Simulation summary

amorphous InGaZnO4 (cooled at 3 K/ps), Ga atom (bonded to 5 O; 3.67 Å from the defect) at an O vacancy (charge 0; the missing O was bonded to 1 In, 1 Ga and 1 Zn; nearest metals Ga at 1.5 Å, Zn at 1.8 Å, In at 1.8 Å, In at 3.4 Å and Zn at 3.4 Å) by r²SCAN (remark: not checked against measurements; a learned potential made the glass; with the core hole its sign may differ) -> Ga 1s binding energy shift in the initial-state approximation, relative to the Ga mean in the pristine film 0.00 eV, initial-state Ga 1s core-level binding energy shift relative to the same atom in the defect-free structure -0.01 eV
Ga2O3 in the amorphous phase, Ga atom (neighbours O at 1.82, 1.89, 1.90, 2.04 and 2.16 Å; nearest metal Ga at 3.03 Å; 2.69 Å from the defect) at interstitial H (charge +1; as a hydroxyl; nearest metals Ga at 2.4 Å, Ga at 2.5 Å, Ga at 2.7 Å, Ga at 3.1 Å and Ga at 3.3 Å) by r²SCAN (remark: not checked against measurements; a learned potential made the glass; includes a lasting rearrangement of the glass; without the cell's charged background, about 0.2 eV higher per unit of positive charge; with the core hole its sign may differ) -> Ga 1s binding energy shift in the initial-state approximation, relative to the Ga mean in the pristine film -0.11 eV, initial-state Ga 1s core-level binding energy shift relative to the same atom in the defect-free structure -0.37 eV